LAK on r2SCAN geometries run on amorphous InGaZnO4, O atom (neighbours Ga at 1.84 Å (which has 3 O), Ga at 1.84 Å (4 O), In at 2.27 Å (5 O); 2.92 Å from the defect) at an O vacancy (charge +1; the missing O was bonded to 1 In, 2 Ga and 1 Zn; nearest metals Ga at 2.0 Å, In at 2.4 Å, Ga at 2.5 Å, Ga at 2.8 Å and Zn at 2.9 Å) (remark: a learned potential made the glass; it may ionize in a larger cell; this form is never the stable one in HSE06) finished: s contribution to the local spin moment in the PAW sphere = 0.007 electrons, p component of the local spin magnetization in the PAW sphere = 0.051 electrons